compound & case & method & remark & Bader net atomic charge (NAC) of Al [e] & summed ligand Bader charge [e] & distance the Al atom is displaced outwards [angstrom] & minimum Al-surface bond length [angstrom] & number of unbroken bonds between the Al atom and the surface \\
\hline
fluorinated (0001)-oriented alpha-phase Al$_2$O$_3$, fluorine areal density 10.2×10¹⁴ cm⁻² & top Al atom (originally bonded to 3 F and 3 O) carrying 2 NH2 (the surface has 2 F fewer), restructured surface, 1.37 nm² supercell & r2SCAN+rVV10 & the surface has many rebuilt forms, and lower ones may exist & 2.58 & -1.59 & 0.09 & 1.76 & 4 \\